[GGA-PBE] Mn3Ge (Pm-3m), (111)-oriented surface, 6.2-Å-thick slab: magnetic moment per atom = 1.39 μB per atom
[LDA] MnBi2S2Te2 (R3m), sheet, 2 layers: magnetic moment per atom = 0.71 μB per atom
[GGA-PBE] ordered Sr0.5Ca1.5ScRuO6 (R3) (remark: doubtful): magnetic moment per atom = 0.30 μB per atom
[GGA-PBEsol] HfNbV2O8 (Pmmm): magnetic moment per atom = 0.24 μB per atom
[LDA] Ga2Cu, slab model of the (110) surface, approximately 10 Å thick, with Co on the outermost Ga sites: magnetic moment per atom = 0.37 μB per atom
[r²SCAN] Suzuki phase Na6MnCl8: magnetic moment per atom = 0.33 μB per atom
[GGA-PBEsol] CoCu (C2/m), (100) surface, 8.1 Å film: magnetic moment per atom = 0.81 μB per atom
[GGA-PBEsol] Mn2IrPt (C2/m), (001)-oriented surface, 4.3-Å-thick slab (remark: not the ground state): magnetic moment per atom = 1.90 μB per atom
[revPBE] TiAu3 (I4/mmm), (100)-oriented surface, 8.5-Å-thick slab: magnetic moment per atom = 0.06 μB per atom
[GGA-PBEsol] HfVO4 (Cmmm), (100)-oriented surface, 13.1-Å-thick slab: magnetic moment per atom = 0.17 μB per atom
[GGA-PBEsol] CuMnAs (P4/nmm), (100)-oriented surface, 3.5-Å-thick slab (remark: not the ground state): magnetic moment per atom = 1.10 μB per atom
[LDA] CeB6 (Pm-3m): magnetic moment per atom = 0.08 μB per atom
[r²SCAN] Cr2Cl3Br3, sheet: magnetic moment per atom = 0.75 μB per atom
[LDA] NiFe, slab model of the (101) surface, slab thickness of about 10 Å: magnetic moment per atom = 1.57 μB per atom
[GGA-PBE] WVO4 (Cmmm), (100)-oriented surface, 6.6-Å-thick slab: magnetic moment per atom = 0.22 μB per atom
[GGA-PBEsol] CoFe (Cmmm), (010)-oriented surface, 4.0-Å-thick slab: magnetic moment per atom = 2.30 μB per atom